We ran RPBE on the (0001) facet of rhombohedral Pd13Cu3S7 (R3m) and found that its surface energy γ is 0.70 J/m².